Calculated properties

Crystal & Space group & Method & Result \\
\hline
AlIn₅N₆ & P31m & PET-OMat-S (machine-learned potential) & G_VRH 63.11 GPa; Young's modulus (Voigt–Reuss–Hill average) 163.1 GPa; C11 221.8 GPa; C12 96.57 GPa; C13 75.85 GPa; C33 235.2 GPa \\
TaLaBa₂O₆ & Pmm2 & PBEsol & mean atomic volume 17.7 Å³ per atom \\
ordered Mg₀.₂Zn₀.₈O & Cm & PBE & enthalpy of formation -1.68 eV atom⁻¹ \\
Ga3As2Sb & I-4m2 & PBE+D3 & mean atomic volume 25.5 Å³ per atom \\